Simulation summary

Q: What does DFT-r2SCAN give for the rubidium hexafluoroplumbate(01-11) surface (P-3m1, #164)?
A: The γ_surf is 0.2 J m⁻².